First-principles data

- CsTlOsO4 (I-4): DFT-HSE06 theoretical direct band gap 2.57 eV, theoretical band-gap energy (incl. SOC) 2.53 eV, theoretical minimum direct band gap with spin-orbit coupling 2.53 eV